Computed values

## wurtzite GaN with Sc on 8.33% of the cation sites, stress-free, one quasi-random Ga44Sc4N48 cell
r2SCAN+rVV10 results
mass density: 5.875 g/cc
effective polar phonon wavenumber perpendicular to c: 552 1/cm
effective polar phonon frequency along c: 519 1/cm

## solution-phase reaction Si(NH$_2$)$_2$(NHSiH$_3$)$_2$ + H$_2$O → NH$_3$ + Si(OH)(NH$_2$)(NHSiH$_3$)$_2$ (solvent: water), undissociated molecules at 1 mol/L in pure water, no explicit solvent
ωB97M-V/C-PCM//B3LYP-D4 results
remark: checked against only a few measurements
reaction free energy at 25 °C: -56.0 kJ/mol